Calculated properties

RhCo4 [C2/m] was studied in DFT-PBEsol, where its volume equals 11 Å³/atom.

HfTiGe (hafnium titanium germanide) [P4/nmm] was studied in RPA@r2SCAN, where its formation energy equals -0.7 eV/atom.

Ir3Rh3Sn2 [R-3m] (1 + 1 superlattice) was studied in OFR2, where its density of states within about 0.4 eV of the Fermi level equals 1.055 states/eV per atom.

Within MACE-MPA-0 (machine-learned potential), CoIr2Si2 [P-3m1] is found to have a formation energy of -0.5 eV/atom.

CaPbTl2Se2Br2 [R3m] (1/1 SL) was studied in rev-vdW-DF2, where its mean electron effective mass equals 0.53 m_e.

Within AM05, VSnO4 (vanadium tin oxide) [P-421m] (2/2 SL) is found to have a net magnetic moment of 0.2 μB/atom.

fluorite-type PtAl2 was studied in DFT-PBEsol, where its Poisson's ratio (Hill average) equals 0.364, its longitudinal speed of sound in a polycrystal equals 4.910 km/s, its transverse speed of sound in a polycrystal equals 2.271 km/s and its elastic Debye temperature equals 295.7 K.

Cu2CdGeSe2S2 [Fmm2] (1/1 SL) was studied in DFT-PBEsol, where its formation energy equals -0.4 eV/atom.